Crystal; Symmetry; System; Theory; Remark; Result
KOH; P21/c; -; r²SCAN; -; "strongest infrared line 3528 cm-1; strongest infrared line's intensity 260 km/mol; total infrared intensity 1028 km/mol; highest polar longitudinal frequency 3596 cm-1"
Co5AlO8; R-3m, no. 166; -; r2SCAN+U; -; "vibrational free energy (50 K) 82 meV/atom; vibrational free energy (100 K) 81 meV/atom; vibrational free energy (200 K) 76 meV/atom; vibrational free energy (298 K) 66 meV/atom; vibrational free energy (600 K) 0.0 meV/atom; vibrational free energy (1000 K) -141 meV/atom"
Rb2(OH)Br; P21/m, no. 11; valence-band holes; HSE06 + spin-orbit coupling; The holes are so heavy that they may hop rather than move in bands, which the calculation assumes; "Seebeck coefficient at 900 K (doping 1e+18 per cm³) 872 μV/K; Seebeck coefficient at 900 K (doping 1e+19 per cm³) 674 μV/K; Seebeck coefficient at 900 K (doping 1e+20 per cm³) 475 μV/K; Seebeck coefficient at 900 K (doping 1e+21 per cm³) 277 μV/K"
CuAlS2 (copper aluminum disulfide); P-4m2, no. 115; -; r²SCAN; -; "rms displacement along one axis at 0 K (Cu) 0.053 Å; rms displacement along one axis at 0 K (Al) 0.051 Å; rms displacement along one axis at 0 K (S) 0.049 Å"
Ag2Ti4O9; C2/m, no. 12; electron transport; r2SCAN + spin-orbit coupling; -; "Seebeck coefficient at 900 K (doping 1e+18 per cm³) -730 μV/K; Seebeck coefficient at 900 K (doping 1e+19 per cm³) -532 μV/K; Seebeck coefficient at 900 K (doping 1e+20 per cm³) -333 μV/K; Seebeck coefficient at 900 K (doping 1e+21 per cm³) -137 μV/K"
SrCr2As2; I4/mmm, no. 139; -; r²SCAN; -; net magnetic moment 0.00 μB per atom
SrP2; P21/c, no. 14; -; r2SCAN + spin-orbit coupling; The undoped crystal's own electrons and holes change the coefficient by 10 μV/K or more up to 10¹⁸ per cm³ at 900 K, and the second set's often at heavier doping and lower temperature too. Those values hang on the gap, and on giving electrons and holes the same relaxation time. r2SCAN usually makes a gap too narrow. HSE06 gives these bands a gap of 1.44 eV; "undoped carriers of each sign (600 K) 3.2e+15 per cm³; undoped carriers of each sign (900 K) 2.2e+17 per cm³"
Ba3CrZr2O9; C2/m, no. 12; -; r2SCAN+U; -; "mean on site force constant (Ba) 112 N/m; mean on site force constant (Cr) 323 N/m; mean on site force constant (Zr) 337 N/m; mean on site force constant (O) 160 N/m"